Simulation summary

Compound & Space group & Case & Theory & Remark & Result \\
\hline
gaseous Hf(O)H2 & - & name: dihydridooxohafnium & ωB97M-V//ωB97X-D3(BJ) & not checked against measurements & vertical ionization energy 10.51 eV; adiabatic ionization energy (the cation is rearranged) 7.33 eV; vertical electron affinity 1.31 eV; adiabatic electron affinity 1.35 eV; anion vertical detachment energy 1.48 eV \\
bare Pt(111) & - & one impact of a neutral 4 eV Xe atom, incident at 45° from the normal, on a line that passes 1.09 Å from Pt at the top and 1.00 Å from Pt at the top, slab at 0 K & r2SCAN molecular dynamics & not checked against measurements; one trajectory, not a mean & kinetic energy of the reflected Xe 2.29 eV; share of its energy that the reflected Xe keeps 57.2 %; exit angle of the reflected Xe (from the normal) 52 degrees; scattering angle of the reflected Xe (from its incident direction) 84 degrees \\
fcc Al & - & substitutional vanadium atom complexed with an Al vacancy, minimum-energy geometry along the jump path & RPBE & - & local moment on the solute 0.8 μB; change in the total moment from the defect 0.8 μB \\
Si(100) (2×1) surface with two H per dimer, one on each dimer atom & - & reaction Si-H* + Sn(NMe2)4 → Si-Sn(NMe2)3* + HNMe2 (ligand exchange on a hydrogen-ended surface), in-plane supercell area 1.18 nm² & r2SCAN+rVV10 & - & zero-point correction to the activation barrier (from the adsorbed state) -0.04 eV; zero-point correction to the transition-state energy (relative to the separated reactants) -0.02 eV; zero-point correction to the adsorption energy before reaction 0.02 eV; zero-point correction to the reaction energy (from the separated reactants to the separated products) 0.09 eV \\
Fe(CO)$_3$(OH$_2$) → Fe(CO)$_3$ + H$_2$O (gas phase) & - & - & PBE0-D3(BJ)//ωB97X-D3(BJ) & not checked against measurements & bond dissociation energy at 0 K 0.75 eV \\
HfZrO4 & Pc & Al on Zr's site, polar orthorhombic phase, Hf and Zr in alternate (001) planes, charge 0, spin 1/2, about C1 symmetry, nucleus: Zr with 7 O at 2.03 to 2.31 Å, 4.79 Å from the atom with the most spin & r2SCAN on HSE06 geometries & a lower, rearranged state exists & quadrupole coupling eQVzz/h of ⁹¹Zr 23.2 MHz; net spin on the atom (in its Voronoi cell) 0.000 electrons \\
a 6-atom Ru cluster on monolayer WSe2 & - & unreacted with the surface & r2SCAN+rVV10 & this method missed its lab check; its magnetic state differs between methods & energy of the heaped or upright form less the flat-lying form -2.32 eV \\
the gas-phase oxidative addition RhH(CO)3 + HCl → RhH2Cl(CO)3 & - & - & CCSD(T)//ωB97X-D3(BJ) & the same calculation in ωB97M-V missed its lab check on activation energies; its basis overbinds saddles with such heavy atoms, so the barrier is probably too low & activation enthalpy at 298 K (from separated reactants, singlet path) 43.4 kJ/mol \\
unsupported (100) slab of rutile TiO$_2$ (space group P42/mnm) containing 6 cation layers & - & 2×2 slab, coverage of 3 NH$_3$ per 54 Å² on each face & r2SCAN+rVV10 & not checked against measurements & mean bond length of NH3 bound to 1 cation (at the surface) 2.26 Å; mean Bader charge of NH3 bound to 1 cation (at the surface) 0.07 e; mean bond length of O bound to 2 cations (at the surface) 1.87 Å; mean Bader charge of O bound to 2 cations (at the surface) -1.14 e; mean bond length of O bound to 3 cations (at the surface) 1.98 Å; mean Bader charge of O bound to 3 cations (at the surface) -1.20 e \\
C at a (11$\bar{2}$4)[1$\bar{1}$00] STGB in hcp Ru & - & solute coverage 1.55 atoms/nm² & PBEsol & the same calculation in r2SCAN missed its lab check & segregation energy from its most stable site in bulk Ru (negative if bound) (most stable site) -1.47 eV \\
tetragonal HfO$_2$:La,Ta (P42/nmc, 6.25% La and 6.25% Ta relative to all cations) & - & polar-phase (001) in-plane lattice, ε$_∥$ = 0%, this phase in its lowest-energy epitaxial orientation, single quasirandom Hf$_{28}$La$_2$Ta$_2$O$_{64}$ supercell & HSE06 on r2SCAN+rVV10 geometries & not checked against measurements; the tetragonal cell is distorted, and is tetragonal only on average & calculated band gap (counting any defect levels) 5.59 eV \\
polar o-phase of Hf$_{0.5}$Zr$_{0.5}$O$_2$ (Pca2_1) with Si substituting 6.25% of the cations and 3.12% of the O sites left vacant without charge compensation & - & zero external stress, one Hf$_{15}$Zr$_{15}$Si$_2$O$_{62}$ SQS supercell, one domain, index 1 for the long axis and 3 for the polar axis, pointing along P relative to fluorite & r2SCAN+rVV10 & not checked against measurements; the polar phase is strongly distorted & elastic constant C11 310 GPa; elastic constant C22 377 GPa; elastic constant C33 382 GPa; elastic constant C23 129 GPa; elastic constant C13 99 GPa; elastic constant C12 125 GPa \\